Computed values

Calculations on GaAl3As3Bi (space group R3m) with DFT-PBEsol yield a formation energy of -0.23 eV per atom. Calculations on ZrGe2S5Te (space group No. 8) with r²SCAN+rVV10 yield a formation energy of -0.69 eV per atom. With PET-OMat-S (machine-learned potential), we obtain for InBAl3Sb5 (space group Imm2) a formation energy of 0.08 eV per atom. Calculations on BeAg2I4 (space group I-42m) with PET-OMAD-S (machine-learned potential) yield a formation energy of -0.48 eV per atom.